Calculations on the dimer-reconstructed HO–Si(O)–O–Si–OH surface (strain: +1%) with PBE yield an E_strain + E_steric of 0.08 eV per dimer. With PBE, we obtain for the oxygen-bridged dimer H2N–Si(CH2)–O–Si–H on a surface strained by +1.5% an E_strain + E_steric of 1.01 eV per dimer and an ionisation energy I of 4.00 eV. With PBE, we obtain for the H-Si-NH-Si(O)-H dimer (ε = −1%) an E_strain + E_steric of 0.94 eV per dimer and an ionisation energy I of 3.99 eV. Calculations on NC–Si–NH–Si–H dimers with PBE yield an E_strain + E_steric of 0.21 eV per dimer and an ionisation energy I of 6.08 eV. With PBE, we obtain for HO–Si–NH–Si–OCH3 dimers at −1% strain an E_strain + E_steric of -0.19 eV per dimer and an ionisation energy I of 3.78 eV. Calculations on a surface of H3C–Si–CH2–Si(NH)(O)–F dimers strained by +1.5% with PBE yield an E_strain + E_steric of 1.24 eV per dimer and an ionisation energy I of 4.61 eV. Calculations on the HO–Si–O–Si–CCH dimer under +1.5% strain with PBE yield an E_strain + E_steric of -0.09 eV per dimer. With PBE, we obtain for the Si dimer terminated by Cl on the left atom and CH3 on the right an E_strain + E_steric of 0.08 eV per dimer and an ionisation energy I of 4.81 eV. Calculations on a surface composed of HS–Si–S–Si–OH dimers with PBE yield an E_strain + E_steric of 0.49 eV per dimer. With PBE, we obtain for the CH2-bridged dimer H3CO–Si(O)–CH2–Si–H an E_strain + E_steric of 1.02 eV per dimer and an ionisation energy I of 3.62 eV. With PBE, we obtain for the H-Si(O)-O-Si-H dimer at ε = +1% an E_strain + E_steric of 0.78 eV per dimer and an ionisation energy I of 4.95 eV. Calculations on a surface with F–Si(O)–CH2–Si–OH dimer units with PBE yield an E_strain + E_steric of 0.82 eV per dimer and an ionisation energy I of 5.53 eV. Calculations on a +0.5% strained surface of H2N–Si–NH–Si–OH dimers with PBE yield an E_strain + E_steric of -0.09 eV per dimer. Calculations on NC–Si–O–Si–F dimers with PBE yield an E_strain + E_steric of 0.35 eV per dimer. Calculations on the dimerized H3CO–Si(O)(O)–Si–PH2 surface strained by +0.5% with PBE yield an E_strain + E_steric of 0.63 eV per dimer and an ionisation energy I of 4.27 eV. With PBE, we obtain for NC–Si(O)–O–Si–H dimers at +1% strain an E_strain + E_steric of 0.90 eV per dimer and an ionisation energy I of 7.02 eV. With PBE, we obtain for the H3CO-Si-Si(O)-PH2 dimer configuration at ε = +1% an E_strain + E_steric of 1.07 eV per dimer and an ionisation energy I of 4.32 eV. With PBE, we obtain for a surface made up of H3CO–Si–O–Si(NH)–H dimer units an E_strain + E_steric of 0.89 eV per dimer. Calculations on a −1% strained surface of NC–Si–CH2–Si–CH3 dimers with PBE yield an E_strain + E_steric of 1.09 eV per dimer and an ionisation energy I of 5.91 eV. Calculations on the F–Si(NH)–O–Si–H dimer under a strain of −1% with PBE yield an E_strain + E_steric of 0.83 eV per dimer and an ionisation energy I of 5.40 eV. Calculations on the NC–Si(μ-O)Si(NH)–Br dimer structure subjected to +1.5% strain with PBE yield an E_strain + E_steric of 1.03 eV per dimer. Calculations on H–Si(NH)–CH2–Si–OCH3 dimers under +1.5% strain with PBE yield an E_strain + E_steric of 1.37 eV per dimer and an ionisation energy I of 3.50 eV. Calculations on the HO–Si–NH–Si(O)–OCH3 dimer configuration (strain = −2%) with PBE yield an E_strain + E_steric of 0.57 eV per dimer and an ionisation energy I of 3.52 eV. Calculations on H3C–Si–Si(O)(O)–NH2 dimers at −1% strain with PBE yield an E_strain + E_steric of 0.78 eV per dimer and an ionisation energy I of 3.47 eV.